Simulation summary

Ge0.07Te0.38Se0.55 glass was studied in r2SCAN meta-GGA (remark: a learned potential made the glass), where its static dielectric constant equals 18.9.
Ge0.32As0.17Se0.51 glass was studied in r²SCAN with HSE06's shift (remark: a learned potential made the glass; this method failed a lab check: Tauc gap, between like materials), where its calculated Tauc gap equals 1.18 eV.
Ga0.29As0.31Se0.4 glass was studied in r2SCAN meta-GGA (remark: a learned potential made the glass), where its static dielectric constant equals 12.0.
Within r²SCAN+rVV10, amorphous Sb17Sn5Se78 (remark: a learned potential made the glass) is found to have a density of 4.790 g/cm³, a Young's modulus of 16.0 GPa, a mean bond length of 2.531 Å and a formation energy of -0.0760 eV/atom.
Within r2SCAN meta-GGA, glassy Fe0.79W0.07B0.14 (remark: a learned potential made the glass) is found to have a density of 8.613 g/cm³, a mean coordination of 12.3, a mean bond length of 2.528 Å and a formation energy of 0.104 eV/atom.
Within r²SCAN with HSE06's shift, Si0.92Zn0.08O1.92 glass (remark: a learned potential made the glass) is found to have a calculated Tauc gap of 6.33 eV and a refractive index at 633 nm of 1.486.
Within r2SCAN meta-GGA, Zn0.77Zr0.23O1.23 glass (remark: a learned potential made the glass) is found to have a static dielectric constant of 15.7.
Within r²SCAN+rVV10, Si0.39Hf0.36Al0.25O1.875 glass (remark: a learned potential made the glass) is found to have a density of 4.979 g/cm³, a Young's modulus of 95.9 GPa, a mean coordination of the cations of 4.79, a mean bond length of 1.873 Å and a formation energy of -3.26 eV/atom.
amorphous In59Sn27Ga14 oxide was studied in r²SCAN with HSE06's shift (remark: a learned potential made the glass), where its refractive index at 633 nm equals 2.095.
Within r²SCAN+rVV10, silicon lanthanum oxynitride glass (La/(Si+La) = 0.11, N/(N+O) = 0.65) (remark: a learned potential made the glass) is found to have a density of 3.322 g/cm³, a Young's modulus of 159 GPa, a mean coordination of the cations of 4.28, a mean bond length of 1.863 Å and a formation energy of -1.75 eV/atom.
Within r²SCAN+rVV10, amorphous Hf59La30Ta11 oxide (remark: a learned potential made the glass) is found to have a density of 8.234 g/cm³, a Young's modulus of 107 GPa, a mean coordination of the cations of 6.54, a mean bond length of 2.224 Å and a formation energy of -3.68 eV/atom.
Within r2SCAN meta-GGA, amorphous Ge34Sb12Se54 (remark: a learned potential made the glass) is found to have a static dielectric constant of 15.9.
Within r²SCAN+rVV10, Al0.49La0.36Y0.15O1.5 glass (remark: a learned potential made the glass) is found to have a density of 4.718 g/cm³, a Young's modulus of 94.2 GPa, a mean coordination of the cations of 5.45, a mean bond length of 2.193 Å and a formation energy of -3.51 eV/atom.
Within r²SCAN+rVV10, Al0.71Si0.15B0.14O1.575 glass (remark: a learned potential made the glass) is found to have a density of 2.907 g/cm³, a Young's modulus of 133 GPa, a mean coordination of the cations of 4.33, a mean bond length of 1.746 Å and a formation energy of -3.07 eV/atom.
Within r²SCAN with HSE06's shift, Hf0.45Al0.3Ta0.25O1.975 glass (remark: a learned potential made the glass) is found to have a calculated Tauc gap of 5.06 eV and a refractive index at 633 nm of 2.001.
Ge0.25As0.27Te0.18Se0.3 glass was studied in r²SCAN with HSE06's shift (remark: a learned potential made the glass; this method failed a lab check: Tauc gap, between like materials), where its calculated Tauc gap equals 0.961 eV.
Within r²SCAN with HSE06's shift, Ge0.45Se0.29S0.26 glass (remark: a learned potential made the glass; this method failed a lab check: Tauc gap, between like materials) is found to have a calculated Tauc gap of 1.18 eV.
Within r²SCAN with HSE06's shift, As0.21Sb0.45Te0.26Se0.08 glass (remark: a learned potential made the glass) is found to have a refractive index at 1550 nm of 5.380.
In0.38Zn0.37Si0.25O1.44 glass was studied in r²SCAN+rVV10 (remark: a learned potential made the glass), where its density equals 5.243 g/cm³, its Young's modulus equals 91.7 GPa, its mean coordination of the cations equals 4.73, its mean bond length equals 1.992 Å and its formation energy equals -2.07 eV/atom.
Within r2SCAN meta-GGA, Hf0.42La0.3Al0.28O1.71 glass (remark: a learned potential made the glass) is found to have a static dielectric constant of 17.2.
Within r²SCAN+rVV10, Ge0.4Te0.21Se0.39 glass (remark: a learned potential made the glass) is found to have a density of 4.792 g/cm³, a Young's modulus of 21.8 GPa, a mean coordination of 2.78, a mean bond length of 2.499 Å and a formation energy of -0.0987 eV/atom.
amorphous Si50Na35Li15 oxide was studied in r²SCAN with HSE06's shift (remark: a learned potential made the glass), where its calculated Tauc gap equals 5.55 eV and its refractive index at 633 nm equals 1.494.
Within r²SCAN with HSE06's shift, As0.28Sb0.36Se0.36 glass (remark: a learned potential made the glass) is found to have a refractive index at 1550 nm of 4.071.
amorphous Ta40Zr36Hf24 oxide was studied in r2SCAN meta-GGA (remark: a learned potential made the glass), where its static dielectric constant equals 20.3.
Within r2SCAN meta-GGA, amorphous As43S40Se17 (remark: a learned potential made the glass) is found to have a static dielectric constant of 11.1.
Hf0.46Al0.32Si0.22O1.84 glass was studied in r²SCAN with HSE06's shift (remark: a learned potential made the glass), where its calculated Tauc gap equals 5.81 eV and its refractive index at 633 nm equals 1.849.
amorphous Ge29Te37Se28S6 was studied in r²SCAN with HSE06's shift (remark: a learned potential made the glass), where its refractive index at 1550 nm equals 3.365.
amorphous As37Si20Se43 was studied in a learned potential, where its density equals 3.627 g/cm³, its number density equals 32.45 atoms/nm³ and its mean coordination equals 2.778.
Ge0.19As0.34Te0.27Se0.2 glass was studied in r2SCAN meta-GGA (remark: a learned potential made the glass), where its static dielectric constant equals 15.1.
Within r2SCAN meta-GGA, amorphous Si74Ba15B11 oxide (remark: a learned potential made the glass) is found to have a static dielectric constant of 5.36.
amorphous Ge34S43Se23 was studied in r²SCAN+rVV10 (remark: a learned potential made the glass), where its density equals 3.247 g/cm³, its Young's modulus equals 17.2 GPa, its mean coordination equals 2.67, its mean bond length equals 2.286 Å and its formation energy equals -0.262 eV/atom.
As0.05Sb0.6Se0.35 glass was studied in r²SCAN with HSE06's shift (remark: a learned potential made the glass; this method failed a lab check: Tauc gap, between like materials), where its calculated Tauc gap equals 0.444 eV.